[RPBE//rev-vdW-DF2] reaction Ru(hfac)2(CO)2(g) + 3/2 CH3OH(g) → Ru(s) + 4 CF3CHO(g) + C2H4(g) + 7/2 CO(g), hfac: hexafluoroacetylacetonate (remark: this method missed its lab check, putting depositions too far uphill): reaction energy from total electronic energies = 4.55 eV, reaction free energy ΔG(T = 200 °C, pi = 1 bar for each gas) = -1.13 eV, reaction free energy ΔG(T = 300 °C, pi = 1 bar for each gas) = -2.19 eV, reaction free energy ΔG(T = 400 °C, pi = 1 bar for each gas) = -3.24 eV
[RPBE//rev-vdW-DF2] reaction Sc(N(CH3)2)3(g) + SiHCl3(g) → ScSi(s) + 14/5 CH3NCH2(g) + 1/5 HCN(g) + 1/2 H2(g) + 1/5 CH4(g) + 3 HCl(g) (remark: this method missed its lab check, putting depositions too far uphill): reaction energy from total electronic energies = 4.53 eV, reaction free energy ΔG(T = 200 °C, pi = 1 bar for each gas) = 0.94 eV, reaction free energy ΔG(T = 300 °C, pi = 1 bar for each gas) = 0.29 eV, reaction free energy ΔG(T = 400 °C, pi = 1 bar for each gas) = -0.35 eV
[r2SCAN+rVV10//rev-vdW-DF2] reaction MoO2I2(g) + 7/3 BH3(g) → Mo(s) + 1/3 BI3(g) + 2 BH2OH(g) + HI(g) (remark: this method missed its lab check, putting depositions too far uphill): reaction energy from total electronic energies = -2.98 eV, reaction free energy ΔG(T = 200 °C, pi = 1 bar for each gas) = -2.72 eV, reaction free energy ΔG(T = 300 °C, pi = 1 bar for each gas) = -2.71 eV, reaction free energy ΔG(T = 400 °C, pi = 1 bar for each gas) = -2.70 eV
[r2SCAN+rVV10//rev-vdW-DF2] reaction Ni(acac)2(g) + SiH3Cl(g) → NiSi(s) + 2 Hacac(g) + HCl(g), Hacac: acetylacetone (enol), acac: acetylacetonate (remark: this method missed its lab check, putting depositions too far uphill): reaction energy from total electronic energies = -0.72 eV, reaction free energy ΔG(T = 200 °C, pi = 1 bar for each gas) = -1.41 eV, reaction free energy ΔG(T = 300 °C, pi = 1 bar for each gas) = -1.57 eV, reaction free energy ΔG(T = 400 °C, pi = 1 bar for each gas) = -1.72 eV
[optB88-vdW//rev-vdW-DF2] reaction 9 Ni2Al3(s) + Ni(PF3)4(g) → 4 AlF3(s) + 19 NiAl(s) + 4 AlP(s) (remark: this method missed its lab check, putting depositions too far uphill): reaction energy from total electronic energies = -23.24 eV, reaction free energy ΔG(T = 200 °C, pi = 1 bar for each gas) = -21.97 eV, reaction free energy ΔG(T = 300 °C, pi = 1 bar for each gas) = -21.71 eV, reaction free energy ΔG(T = 400 °C, pi = 1 bar for each gas) = -21.44 eV
[RPBE//rev-vdW-DF2] the reaction MoH2Cp2(g) + 5 SiH2I2(g) → MoSi2(s) + 2 cyclo[CH(SiI3)CHCHCHCH](g) + SiI4(g) + 6 H2(g) (remark: this method missed its lab check, putting depositions too far uphill): reaction energy from total electronic energies = -0.96 eV, reaction free energy ΔG(T = 200 °C, pi = 1 bar for each gas) = -2.32 eV, reaction free energy ΔG(T = 300 °C, pi = 1 bar for each gas) = -2.57 eV, reaction free energy ΔG(T = 400 °C, pi = 1 bar for each gas) = -2.84 eV
[RPBE//rev-vdW-DF2] reaction 2 Ni(iPr-dad)2(g) + 6 Al(CH3)3(g) → Ni2Al3(s) + 3 AlH(CH3)2(g) + 12 CH3CCH(g) + 8 HCN(g) + 41/2 H2(g), iPr-dad: 1,4-diisopropyl-1,4-diazabutadiene (remark: this method missed its lab check, putting depositions too far uphill): reaction energy from total electronic energies = 36.06 eV, reaction free energy ΔG(T = 200 °C, pi = 1 bar for each gas) = 6.15 eV, reaction free energy ΔG(T = 300 °C, pi = 1 bar for each gas) = 1.11 eV, reaction free energy ΔG(T = 400 °C, pi = 1 bar for each gas) = -3.97 eV
[RPBE//rev-vdW-DF2] reaction Co(Me-amd)2(g) + Si2H6(g) → CoSi2(s) + 2 CH3CHNCH3(g) + 2 HCN(g) + 4 H2(g), Me-amd: N,N'-dimethylacetamidinate (remark: this method missed its lab check, putting depositions too far uphill): reaction energy from total electronic energies = 0.39 eV, reaction free energy ΔG(T = 200 °C, pi = 1 bar for each gas) = -3.78 eV, reaction free energy ΔG(T = 300 °C, pi = 1 bar for each gas) = -4.52 eV, reaction free energy ΔG(T = 400 °C, pi = 1 bar for each gas) = -5.27 eV
[optB88-vdW//rev-vdW-DF2] reaction Hf(CH3O)(MeCp)2(CH3)(g) + SiH3Cl(g) → HfSi(s) + 2 cyclo[C(CH2)CHCHCHCH](g) + HCHO(g) + 2 H2(g) + CH4(g) + HCl(g) (remark: this method missed its lab check, putting depositions too far uphill): reaction energy from total electronic energies = 5.92 eV, reaction free energy ΔG(T = 200 °C, pi = 1 bar for each gas) = 2.21 eV, reaction free energy ΔG(T = 300 °C, pi = 1 bar for each gas) = 1.55 eV, reaction free energy ΔG(T = 400 °C, pi = 1 bar for each gas) = 0.88 eV
[optB88-vdW//rev-vdW-DF2] reaction Ti(C6H6)2(g) + 3/2 N2H4(g) → TiN(s) + 2 C6H6(g) + 2 NH3(g) (remark: this method missed its lab check, putting depositions too far uphill): reaction energy from total electronic energies = -5.88 eV, reaction free energy ΔG(T = 200 °C, pi = 1 bar for each gas) = -6.88 eV, reaction free energy ΔG(T = 300 °C, pi = 1 bar for each gas) = -7.07 eV, reaction free energy ΔG(T = 400 °C, pi = 1 bar for each gas) = -7.26 eV
[RPBE//rev-vdW-DF2] reaction 2 Mo(C6H6)2(g) + (CH3)3CNH2(g) → Mo2N(s) + 5/2 C6H6(g) + CH3C(CH2)CH3(g) + 3 CH2CCH2(g) (remark: this method missed its lab check, putting depositions too far uphill): reaction energy from total electronic energies = 1.09 eV, reaction free energy ΔG(T = 200 °C, pi = 1 bar for each gas) = -2.46 eV, reaction free energy ΔG(T = 300 °C, pi = 1 bar for each gas) = -3.12 eV, reaction free energy ΔG(T = 400 °C, pi = 1 bar for each gas) = -3.78 eV
[RPBE//rev-vdW-DF2] reaction Ni(dmap)2(g) + 3 Al(CH3)3(g) → NiAl(s) + 2 Al(dmap)(CH3)2(g) + 5 CH3(g), dmap: 1-dimethylamino-2-propoxide (remark: this method missed its lab check, putting depositions too far uphill): reaction energy from total electronic energies = 3.30 eV, reaction free energy ΔG(T = 200 °C, pi = 1 bar for each gas) = 1.14 eV, reaction free energy ΔG(T = 300 °C, pi = 1 bar for each gas) = 0.77 eV, reaction free energy ΔG(T = 400 °C, pi = 1 bar for each gas) = 0.40 eV